DFT results

tetragonal SrVN2 in P4/nmm was studied in r²SCAN, where its maximum atomic magnetic moment μ_max equals 0.64 Bohr magnetons, its μ_0M_s equals 0.00 T and its energy of the lowest non-ferromagnetic order relative to the ferromagnetic state equals -15 meV per magnetic atom.

Within r2SCAN+U, rhombohedral LiV5O7F in R3m (remark: the magnetic order is undecided) is found to have a maximum atomic magnetic moment μ_max of 1.80 Bohr magnetons and a μ_0M_s of 0.00 T.

Within GGA-PBEsol, KNiCoSe2 in I-4m2 is found to have a maximum atomic magnetic moment μ_max of 1.53 Bohr magnetons, a μ_0M_s of 0.00 T, a spin polarization ratio at the Fermi energy (absolute value) of 0.00 % and an energy of the lowest non-ferromagnetic order relative to the ferromagnetic state of -13 meV per magnetic atom.

trigonal WFeBi2 in P-3m1 was studied in r2SCAN+rVV10, where its maximum atomic magnetic moment μ_max equals 2.95 Bohr magnetons, its μ_0M_s equals 0.00 T, its spin polarization ratio at the Fermi energy (absolute value) equals 0.00 % and its energy of the lowest non-ferromagnetic order relative to the ferromagnetic state equals -47 meV per magnetic atom.

rhombohedral CoPtGa2Te6 in R3 was studied in r2SCAN+rVV10 (remark: the magnetic order is undecided), where its maximum atomic magnetic moment μ_max equals 0.05 Bohr magnetons, its μ_0M_s equals 0.01 T, its spin polarization ratio at the Fermi energy (absolute value) equals 0.00 % and its energy of the lowest non-ferromagnetic order relative to the ferromagnetic state equals -1 meV per magnetic atom.

rhombohedral Cu3NiO6 in R-3m was studied in r2SCAN+U, where its maximum atomic magnetic moment μ_max equals 0.22 Bohr magnetons, its μ_0M_s equals 0.09 T, its spin polarization ratio at the Fermi energy (absolute value) equals 97 % and its energy of the lowest non-ferromagnetic order relative to the ferromagnetic state equals 4.8 meV per magnetic atom.

orthorhombic ReFeNi2 in Pmma was studied in r²SCAN, where its maximum atomic magnetic moment μ_max equals 2.84 Bohr magnetons, its μ_0M_s equals 0.00 T, its spin polarization ratio at the Fermi energy (absolute value) equals 0.00 % and its energy of the lowest non-ferromagnetic order relative to the ferromagnetic state equals -4 meV per magnetic atom.

triclinic LiNi(SO4)F in P-1 was studied in r2SCAN+U, where its maximum atomic magnetic moment μ_max equals 1.73 Bohr magnetons, its μ_0M_s equals 0.00 T and its energy of the lowest non-ferromagnetic order relative to the ferromagnetic state equals -7 meV per magnetic atom.

rhombohedral perovskite LaNiO3 was studied in r²SCAN, where its maximum atomic magnetic moment μ_max equals 0.98 Bohr magnetons, its μ_0M_s equals 0.21 T, its spin polarization ratio at the Fermi energy (absolute value) equals 100 % and its energy of the lowest non-ferromagnetic order relative to the ferromagnetic state equals 12 meV per magnetic atom.

Within r2SCAN+U+rVV10, monoclinic CoSnO4 in P2_1/c is found to have a maximum atomic magnetic moment μ_max of 0.96 Bohr magnetons, a μ_0M_s of 0.00 T and an energy of the lowest non-ferromagnetic order relative to the ferromagnetic state of -1 meV per magnetic atom.

Within r2SCAN+rVV10, monoclinic CuNi3V4Te8 in Pm (remark: the magnetic order is undecided) is found to have a maximum atomic magnetic moment μ_max of 1.70 Bohr magnetons, a μ_0M_s of 0.17 T, a spin polarization ratio at the Fermi energy (absolute value) of 68 % and an energy of the lowest non-ferromagnetic order relative to the ferromagnetic state of 0.0 meV per magnetic atom.

Within r²SCAN, monoclinic CuP2O6 in C2/c (remark: the magnetic order is undecided) is found to have a maximum atomic magnetic moment μ_max of 0.76 Bohr magnetons, a μ_0M_s of 0.00 T and an energy of the lowest non-ferromagnetic order relative to the ferromagnetic state of -4 meV per magnetic atom.

Within r²SCAN, RuTl3H6 in R-3m (remark: the magnetic order is undecided) is found to have a maximum atomic magnetic moment μ_max of 0.46 Bohr magnetons, a μ_0M_s of 0.08 T, a spin polarization ratio at the Fermi energy (absolute value) of 100 % and an energy of the lowest non-ferromagnetic order relative to the ferromagnetic state of 1 meV per magnetic atom.

Within r2SCAN+rVV10, ZnNi3S4 in R-3m is found to have a maximum atomic magnetic moment μ_max of 1.28 Bohr magnetons and a μ_0M_s of 0.00 T.

tetragonal LaMn2P2 in I4/mmm was studied in r²SCAN, where its maximum atomic magnetic moment μ_max equals 3.48 Bohr magnetons, its μ_0M_s equals 0.00 T, its spin polarization ratio at the Fermi energy (absolute value) equals 0.00 % and its energy of the lowest non-ferromagnetic order relative to the ferromagnetic state equals -202 meV per magnetic atom.

Within HSE, NaMn3AlO8 in R-3m (remark: the magnetic order is undecided) is found to have a maximum atomic magnetic moment μ_max of 2.64 Bohr magnetons, a μ_0M_s of 0.66 T and an energy of the lowest non-ferromagnetic order relative to the ferromagnetic state of 0.0 meV per magnetic atom.